Computed values

compound & space group & system & functional & remark & result \\
\hline
Si$_2$N$_2$O & - & struck O lattice atom, sinoite-type, a > b > c, coordinated by 2 Si, 200-atom cell, T = 0 K, initial velocity along [-0.25 0.08 -1], 75° from a bond vector toward a neighbor, aimed to miss the Si atom 4.8 Å ahead by 0.5 Å & r2SCAN molecular dynamics & this method missed its lab check in oxides & TDE for any surviving defect 10.4 eV; displacement threshold energy E$_d$ for creating a Frenkel pair of any atom 10.4 eV \\
AlN & No. 186 & struck N lattice atom, wurtzite, coordinated by 4 Al, 192-atom supercell at 0 K, recoil direction about 3° from [0001] and 69° from the direction to a bonded neighbor, impact parameter 0.2 Å with the Al atom 3.1 Å ahead & r2SCAN molecular dynamics & not checked against measurements & TDE for any surviving defect 70.8 eV; displacement threshold energy E$_d$ for creating a Frenkel pair of any atom 70.8 eV \\
Al2O3 & - & recoiling Al atom, corundum structure, bonded to 6 O, 190-atom cell at 0 K, kicked about 3° off [0001], 46° from pointing at a bonded neighbour, on a line that passes 0.1 Å from the Al atom 2.6 Å ahead & r2SCAN molecular dynamics & this method missed its lab check in oxides; an atom ends near the limit at which its site counts as vacant & displacement threshold energy E$_d$ for creating a Frenkel pair of any atom 44.8 eV \\
MgO & No. 225 & struck O lattice atom, struck atom coordinated to 6 Mg, 184 atoms per cell, 0 K, momentum transfer along [-0.24 -0.73 1], 37° off the direction to a bonded atom, O lying 2.9 Å downrange at a lateral offset of 0.7 Å & r2SCAN molecular dynamics & this method missed its lab check in oxides & TDE for any surviving defect 23.7 eV \\
Si & Fd-3m & recoiling Si atom, bonded to 4 Si, 144-atom cell at 0 K, kicked about 3° off [-2-1-1], 59° from pointing at a bonded neighbour, on a line that passes 0.8 Å from the Si atom 4.4 Å ahead & r2SCAN molecular dynamics & not checked against measurements; may be too low, as the damage wasn't relaxed & TDE for any surviving defect 11.4 eV; displacement threshold energy E$_d$ for creating a Frenkel pair of any atom 11.4 eV \\
Si$_3$N$_4$ & - & struck N lattice atom, β-phase Si$_3$N$_4$, primary knock-on atom off the C$_3$ axes, 3-fold coordinated by Si, 182-atom simulation cell at 0 K, launched in the [0.1 -0.05 -0.05 1] direction, 38° from head-on with a bonded neighbour, aimed to miss the Si atom 1.4 Å ahead by 1.1 Å & r2SCAN molecular dynamics & not checked against measurements & TDE for any surviving defect 19.7 eV; displacement threshold energy E$_d$ for creating a Frenkel pair of any atom 19.7 eV \\
SiGe & F-43m & recoiling Ge atom, bonded to 4 Si, 144-atom cell at 0 K, kicked about 3° off [100], 52° from pointing at a bonded neighbour, on a line that passes 1.8 Å from the Si atom 4.2 Å ahead & r2SCAN molecular dynamics & not checked against measurements & TDE for any surviving defect 16.4 eV; displacement threshold energy E$_d$ for creating a Frenkel pair of any atom 16.4 eV \\
SiC & No. 216 & struck C lattice atom, struck atom coordinated to 4 Si, 184 atoms per cell, 0 K, momentum transfer along [0.75 0.4 1], 54° off the direction to a bonded atom, C lying 2.9 Å downrange at a lateral offset of 1.0 Å & r2SCAN molecular dynamics & not checked against measurements & TDE for any surviving defect 26.0 eV; displacement threshold energy E$_d$ for creating a Frenkel pair of any atom 26.0 eV \\
HfO$_2$ & - & struck O lattice atom, baddeleyite structure, monoclinic angle β = 99°, a < b < c, 0 K, cell size 192 atoms, knock-on atom 4-coordinated by hafnium, initial momentum tilted about 3° from [001] and 50° from one of its outward bond vectors, recoil axis offset 0.2 Å from the oxygen atom 2.6 Å ahead & r2SCAN molecular dynamics & this method missed its lab check in oxides; may be off, as a trajectory didn't conserve energy well & TDE for any surviving defect 19.7 eV; displacement threshold energy E$_d$ for creating a Frenkel pair of any atom 19.7 eV \\
Ge & No. 227 & struck Ge lattice atom, struck atom bonded to 4 Ge, 144 atoms per cell, 0 K, momentum transfer along [-1 0.19 0], 47° off the direction to a bonded atom, Ge lying 4.5 Å downrange at a lateral offset of 1.5 Å & r2SCAN molecular dynamics & not checked against measurements & TDE for any surviving defect 19.7 eV; displacement threshold energy E$_d$ for creating a Frenkel pair of any atom 19.7 eV \\
C & No. 227 & struck C lattice atom, struck atom bonded to 4 C, 184 atoms per cell, 0 K, momentum transfer along [-1 -0.52 -0.09], 43° off the direction to a bonded atom, C lying 2.4 Å downrange at a lateral offset of 0.8 Å & RPBE molecular dynamics & not checked against measurements & TDE for any surviving defect 28.4 eV \\
SiO$_2$ & - & struck Si lattice atom, alpha-quartz lattice, 180-atom simulation box at 0 K, [-0.76 1 -0.24 0.7] recoil from a site 4-fold coordinated by O, 9° off head-on with a bonded neighbor, O atom 1.6 Å along and 0.2 Å off the launch line & r2SCAN molecular dynamics & this method missed its lab check in oxides & TDE for any surviving defect 28.4 eV; displacement threshold energy E$_d$ for creating a Frenkel pair of any atom 28.4 eV \\